DFT results

RPBE run on the Σ3 (110) twist grain boundary in bcc Nb (remark: the same calculation in r2SCAN missed its lab check) finished: GB energy = 0.248 J/m^2
GGA-PBEsol run on Σ21 (111) twist grain boundary in fcc Rh (remark: the same calculation in r2SCAN missed its lab check) finished: GB energy = 0.740 J/m^2
r²SCAN run on the Σ11 (113)[1-10] symmetric tilt grain boundary in fcc Au (remark: this method missed its lab check) finished: GB energy = 0.129 J/m^2, V_exc per unit area = 0.14 Å
GGA-PBEsol run on Σ33 (441)[1-10] symmetric tilt grain boundary in rock-salt TiN (remark: not checked against measurements) finished: GB energy = 2.386 J/m^2
RPBE run on Σ59 (553)[1-10] symmetric tilt grain boundary in bcc W (remark: the same calculation in r2SCAN missed its lab check) finished: GB energy = 2.549 J/m^2
GGA-PBEsol run on Σ9 (110) twist grain boundary in bcc Mo (remark: the same calculation in r2SCAN missed its lab check) finished: GB energy = 1.167 J/m^2
RPBE run on the asymmetric 61.9° grain boundary (1 -5 5)/(-7 -1 1) (Σ17) in fcc Al (remark: not checked against measurements; sensitive to the k-points) finished: GB energy = 0.34 J/m^2
GGA-PBEsol run on asymmetric (1 2 -5)/(-1 1 -4) GB (θ = 50°) in Ru2Al3 with the Os2Al3 structure (remark: not checked against measurements) finished: GB energy = 1.73 J/m^2
RPBE run on asymmetric 44.4° grain boundary (1 -11 5)/(-1 -1 1) (Σ21) in fcc Cu (remark: not checked against measurements) finished: GB energy = 0.75 J/m^2
RPBE run on rock-salt HfN Σ3 (110)/(114)[1-10] asymmetric tilt grain boundary (remark: not checked against measurements; a lower structure may exist) finished: GB energy = 0.756 J/m^2
RPBE run on Σ27 (115)[1-10] symmetric tilt grain boundary in CsCl-type RuAl (remark: not checked against measurements) finished: GB energy = 1.543 J/m^2
GGA-PBEsol run on asymmetric 45.0° grain boundary (4 -4 1)/(-1 -14 10) (Σ99) in CsCl-type NiAl (remark: not checked against measurements) finished: GB energy = 1.29 J/m^2
r²SCAN run on the Σ3 (22-1)/(001)[1-10] asymmetric tilt grain boundary in L12 Al3Sc (remark: not checked against measurements) finished: GB energy = 0.881 J/m^2, V_exc per unit area = 0.27 Å
r²SCAN run on (101)[010] symmetric tilt grain boundary in θ-CuAl2 (remark: not checked against measurements; a lower structure of the clean boundary exists) finished: GB energy = 0.232 J/m^2, V_exc per unit area = 0.16 Å
r²SCAN run on hcp-Ru symmetric tilt GB, GB plane (10-11), tilt axis [1-210] (remark: this method missed its lab check) finished: GB energy = 0.590 J/m^2, grain boundary expansion (excess volume per unit area) = 0.06 Å
r²SCAN run on the Σ7 (21-30)[0001] symmetric tilt grain boundary in hcp Zr (remark: this method missed its lab check; a lower structure may exist; may depend on the cell's size) finished: GB energy = 0.507 J/m^2, V_exc per unit area = 0.01 Å
RPBE run on Σ3 (111)[1-10] symmetric tilt grain boundary in CsCl-type IrAl (remark: not checked against measurements) finished: GB energy = 1.298 J/m^2
r²SCAN run on Σ5 (430)/(100)[001] asymmetric tilt grain boundary in diamond-cubic Si (remark: not checked against measurements) finished: GB energy = 0.443 J/m^2, grain boundary expansion (excess volume per unit area) = 0.10 Å
GGA-PBEsol run on Σ13 (31-40) twin boundary in WC-type TaN (remark: not checked against measurements; a lower structure may exist) finished: GB energy = 2.083 J/m^2
RPBE run on asymmetric 48.2° grain boundary (5 -7 1)/(-1 -1 1) (Σ15) in fluorite NiSi2 (remark: not checked against measurements) finished: GB energy = 0.81 J/m^2
r²SCAN run on Σ51 (117)[1-10] symmetric tilt grain boundary in fcc Ag (remark: this method missed its lab check) finished: GB energy = 0.443 J/m^2, V_exc per unit area = 0.30 Å
RPBE run on Σ9 (114)[1-10] symmetric tilt grain boundary in rock-salt TiC (remark: not checked against measurements) finished: GB energy = 1.528 J/m^2
GGA-PBEsol run on the Σ21 (111) twist grain boundary in diamond-cubic C (remark: not checked against measurements) finished: GB energy = 3.288 J/m^2
HSE run on monoclinic ZrO2 with a (-111) twin boundary (remark: not checked against measurements; may depend on the cell's size) finished: GB energy = 0.904 J/m^2
RPBE run on the Σ57 (445)[1-10] symmetric tilt grain boundary in fcc Ir (remark: the same calculation in r2SCAN missed its lab check) finished: GB energy = 1.299 J/m^2
HSE run on Σ9 (771)/(-5-57)[1-10] asymmetric tilt grain boundary in diamond-cubic Ge (remark: not checked against measurements; a lower structure may exist) finished: GB energy = 0.433 J/m^2
r²SCAN run on Σ75 (7-51)[11-2] symmetric tilt grain boundary in CsCl-type RhAl (remark: not checked against measurements) finished: GB energy = 1.647 J/m^2, V_exc per unit area = 0.42 Å
r²SCAN run on (114) symmetric tilt boundary with tilt axis [1-10] in C11b MoSi2 (remark: not checked against measurements) finished: GB energy = 1.927 J/m^2, V_exc per unit area = 0.18 Å
GGA-PBEsol run on Σ7 (0001) twist grain boundary in hcp Re (remark: the same calculation in r2SCAN missed its lab check) finished: GB energy = 0.954 J/m^2
GGA-PBEsol run on Σ11(113)[1-10] STGB in bcc Ta (remark: the same calculation in r2SCAN missed its lab check) finished: GB energy = 1.394 J/m^2
r²SCAN run on (133) twin interface in C54-phase TiSi2, with a the shortest axis and c the longest (remark: not checked against measurements) finished: GB energy = 0.612 J/m^2, V_exc per unit area = 0.06 Å